Simulation summary

Compound, Space group, Case, Functional, Site-averaged isomer shift δIS (rel. to EuF3) [mm/s]
Eu2PdAuIn4, Amm2, 151Eu Mössbauer spectrum, DFT-r2SCAN, -9.1
Eu11Cd6Sb12, "C2/m, #12", recoil-free γ-ray resonance absorption by europium-151, r2SCAN+rVV10, -10.9
Eu2Pb, Pnma, 151Eu Mössbauer spectrum, DFT-r2SCAN, -9.0
KEu2TaO6, "C2/m, #12", recoil-free γ-ray resonance absorption by europium-151, DFT-r2SCAN, 1.0